DFT-PBEsol predicts that Cu₂GeS₃ (space group Cm) (chemically ordered, Cm) (remark: doubtful: it relaxed to a cell whose proportions differ from the given one's by over 8%) has a formation energy from the elements of -0.29 eV/atom. Experimentally, Cu2GeS3 (Cc) has a formation enthalpy of -226 kJ/mol (298 K, EMF).
DFT-PBEsol predicts that BaMn2As2O (space group P4/mmm) (spins 120° spiral) has a magnetic moment of 0.00 μ_B/atom.
BEEF-vdW gives MgCuP (space group P4/nmm) a calculated band gap of 0.21 eV.
DFT-r2SCAN gives monoclinic TbHO₂ a V/N of 11.3 Å³/atom.
MACE-MPA-0 (machine-learned potential) gives CsAgPdSe2 (space group Imm2) (remark: without LO-TO splitting) a highest-frequency Γ mode without LO–TO splitting of 220 cm^-1.
DFT-r2SCAN predicts that Hf3PO (space group Cmcm) has a V/N of 15.4 Å³/atom.
DFT-HSE06 gives Ti3VAu2 (space group Cm) a formation energy from the elements of -0.20 eV/atom.
DSH gives C₁₈H₈N₄O₂ (space group P2₁/c) (4 GPa) a calculated E_g (direct) of 2.285 eV.